First-principles data

zircon-type ScAsO4 (I41/amd), (110) surface, 9.7 Å film
functional: DFT (PBE)
nearest-neighbor distance averaged over all atoms: 1.791 Å
vertical distance between the film's topmost and bottommost nuclei: 9.182 Å
shortest interatomic distance: 1.708 Å

orthorhombic NbPS(001) (Immm, No. 71), 11.9 Å film
functional: DFT (PBEsol)
nearest-neighbor distance averaged over all atoms: 2.435 Å
vertical distance between the film's topmost and bottommost nuclei: 10.63 Å
shortest interatomic distance: 2.244 Å

monoclinic HfTiGe₂Si₂(100) (C2, No. 5), 8.8 Å film
functional: DFT (PBE)
nearest-neighbor distance averaged over all atoms: 2.602 Å
vertical distance between the film's topmost and bottommost nuclei: 6.770 Å
shortest interatomic distance: 2.570 Å

monoclinic Pd₅Cu₂(100) (C2/m, No. 12), 5.5 Å film
functional: DFT (PBE)
nearest-neighbor distance averaged over all atoms: 2.619 Å
vertical distance between the film's topmost and bottommost nuclei: 4.402 Å
shortest interatomic distance: 2.599 Å

trigonal BaCd₂P₂(101̄1) (P3̄m1, No. 164), 3.4 Å film
functional: r2SCAN meta-GGA
nearest-neighbor distance averaged over all atoms: 2.699 Å
vertical distance between the film's topmost and bottommost nuclei: 1.311 Å
shortest interatomic distance: 2.566 Å

tetragonal CaCO(100) (I4mm, No. 107), 3.6 Å film
functional: DFT (PBEsol)
nearest-neighbor distance averaged over all atoms: 1.642 Å
vertical distance between the film's topmost and bottommost nuclei: 2.087 Å
shortest interatomic distance: 1.267 Å

bcc Fe(001), 9.9 Å film
functional: DFT (PBE)
nearest-neighbor distance averaged over all atoms: 2.441 Å
vertical distance between the film's topmost and bottommost nuclei: 8.515 Å
shortest interatomic distance: 2.432 Å

1T-HfSe₂, sheet, 4 layers
functional: PBE+D3(BJ)
nearest-neighbor distance averaged over all atoms: 2.671 Å
z_max − z_min of the atomic positions: 21.43 Å
average layer-to-layer distance: 6.084 Å

ThCd2 (P6/mmm), (11-20) surface, 15.1 Å film
functional: r2SCAN meta-GGA
nearest-neighbor distance averaged over all atoms: 3.067 Å
vertical distance between the film's topmost and bottommost nuclei: 13.02 Å
shortest interatomic distance: 2.892 Å

WMo2 (Cmmm), (010) surface, 19.8 Å film
functional: DFT-LDA
nearest-neighbor distance averaged over all atoms: 2.663 Å
vertical distance between the film's topmost and bottommost nuclei: 17.50 Å
shortest interatomic distance: 2.613 Å

orthorhombic HfNb₃N₄(100) (Imm2, No. 44), 7.5 Å film
functional: DFT (PBE)
nearest-neighbor distance averaged over all atoms: 2.114 Å
vertical distance between the film's topmost and bottommost nuclei: 6.055 Å
shortest interatomic distance: 2.007 Å

hexagonal AgAl(112̄0) (P6̄m2, No. 187), 5.8 Å film
functional: DFT (PBEsol)
nearest-neighbor distance averaged over all atoms: 2.632 Å
vertical distance between the film's topmost and bottommost nuclei: 4.051 Å
shortest interatomic distance: 2.627 Å

tetragonal Co₂Pd(110) (I4/mmm, No. 139), 9.4 Å film
functional: DFT (PBE)
nearest-neighbor distance averaged over all atoms: 2.439 Å
vertical distance between the film's topmost and bottommost nuclei: 7.766 Å
shortest interatomic distance: 2.318 Å

orthorhombic Ta₂VSi₆(001) (C222, No. 21), 13.0 Å film
functional: DFT (PBE)
nearest-neighbor distance averaged over all atoms: 2.547 Å
vertical distance between the film's topmost and bottommost nuclei: 10.96 Å
shortest interatomic distance: 2.512 Å

NbSeTe (P-3m1), sheet, 3 layers
functional: PBE+D3(BJ)
nearest-neighbor distance averaged over all atoms: 2.656 Å
z_max − z_min of the atomic positions: 16.56 Å
average layer-to-layer distance: 6.521 Å

hexagonal close-packed Ru(101̄0), 11.8 Å film
functional: DFT (PBE)
nearest-neighbor distance averaged over all atoms: 2.637 Å
vertical distance between the film's topmost and bottommost nuclei: 9.995 Å
shortest interatomic distance: 2.623 Å